Relaxed structures from a DFT study of the gas-phase abstraction Rh(MeCp)(chd) + CH3 → Rh(cyclo[CH2CHCHCHCHCH])(MeCp) + CH4; chd: 1,3-cyclohexadiene

They can include metastable forms and fragments. Learned potentials proposed many of the starting structures.

The reactants' complex (13 C, 18 H and 1 Rh atoms, doublet), relaxed in ωB97X-D3(BJ):
32
pbc="F F F"
Rh -0.457 0.214 -0.69
C -2.192 -2.577 0.302
H -2.625 -2.098 1.193
H -1.259 -3.078 0.601
H -2.894 -3.357 -0.036
C -1.944 -1.571 -0.784
C -2.644 -0.348 -0.982
H -3.441 0.036 -0.345
C -2.1 0.303 -2.137
H -2.441 1.245 -2.565
C -1.097 -0.561 -2.693
H -0.509 -0.371 -3.59
C -1 -1.701 -1.853
H -0.308 -2.533 -1.985
C 2.598 0.263 0.26
H 3.266 0.154 -0.6
C 1.343 -0.519 0.282
H 1.423 -1.545 -0.092
C 0.353 -0.214 1.233
H -0.264 -1.02 1.642
C 0.553 1.02 2.107
H -0.082 0.953 3.004
H 0.23 1.923 1.563
C 2.028 1.193 2.497
H 2.315 0.45 3.266
H 2.175 2.181 2.96
C 2.938 1.037 1.3
H 3.903 1.556 1.306
C 0.442 1.972 -1.224
H 0.388 2.142 -2.312
H 1.48 2.098 -0.89
H -0.179 2.752 -0.738
